G0W0 from r2SCAN run on LiGaCr4O8 [F-43m] finished: G0W0/r2SCAN lowest spin-allowed direct bandgap = 3.85 eV, energy separation between spin-up and spin-down conduction band edges from one-shot GW on r2SCAN = 0.00 eV, fundamental gap from single-shot GW on top of r²SCAN = 3.85 eV, quasiparticle spin splitting of the VB edge in r²SCAN-based G_0W_0 = 0.00 eV
r2SCAN+U run on Fe2V4O13 [C2] finished: maximum local magnetic moment = 3.87 μB, saturation magnetization = 0.00 T, magnetic energy difference ΔE = E_other − EFM (lowest-energy other order) = -8.5 meV per magnetic atom